Crystal  Space group  Functional  Result
Ta5Ga2As  I4/mcm  r²SCAN+rVV10  transport spin polarization (negative if minority spins dominate) 0.00 %; rms Fermi velocity 4.96 10⁵ m/s; ħω_p (minimum over directions) 2.54 eV; ρλ product 36.7 10⁻¹⁶ Ω m²; product of bulk resistivity and mean free path along the most favourable axis 36.3 10⁻¹⁶ Ω m²; product of bulk resistivity and mean free path along the least favourable axis 37.5 10⁻¹⁶ Ω m²
tetragonal dimolybdenum boride  -  r²SCAN  transport spin polarization (negative if minority spins dominate) 0.00 %; ħω_p (minimum over directions) 5.54 eV; largest principal plasma frequency 6.21 eV; ρλ product 7.9 10⁻¹⁶ Ω m²; product of bulk resistivity and mean free path along the most favourable axis 6.6 10⁻¹⁶ Ω m²; product of bulk resistivity and mean free path along the least favourable axis 8.7 10⁻¹⁶ Ω m²
V5Se4  C2/m, #12  r²SCAN  transport spin polarization (negative if minority spins dominate) 0.00 %; ħω_p (minimum over directions) 0.11 eV; largest principal plasma frequency 0.38 eV; product of bulk resistivity and mean free path along the most favourable axis 702.6 10⁻¹⁶ Ω m²; rms Fermi velocity 1.73 10⁵ m/s; plasma frequency along the a axis 0.12 eV
Sc3TlN  Pm-3m, #221  r²SCAN  transport spin polarization (negative if minority spins dominate) 0.00 %; ħω_p (minimum over directions) 2.92 eV; largest principal plasma frequency 2.92 eV; ρλ product 20.3 10⁻¹⁶ Ω m²; product of bulk resistivity and mean free path along the most favourable axis 20.3 10⁻¹⁶ Ω m²; product of bulk resistivity and mean free path along the least favourable axis 20.3 10⁻¹⁶ Ω m²